DFT results

Q: What does LDA give for a sheet of SnI2 (remark: without LO-TO splitting)?
A: The highest-frequency Γ mode without LO–TO splitting is 158 1/cm.

Task: estimate the GFN1-xTB (tight binding) result for δ-titanium(III) nitride (+3% equibiaxial strain in (110), other strain components zero) (remark: without LO-TO splitting).
Answer: highest-frequency Γ mode without LO–TO splitting 248 1/cm

Q: What does PBEsol give for hcp Cu (P63/mmc) (+1.2% biaxial strain in the (11-20) plane) (remark: without LO-TO splitting)?
A: The highest-frequency Γ mode without LO–TO splitting is 246 1/cm.

Q: What does rev-vdW-DF2 give for tetragonal plumbous oxide (+2.25% biaxial strain parallel to (001)) (remark: without LO-TO splitting)?
A: The highest-frequency Γ mode without LO–TO splitting is 363 1/cm.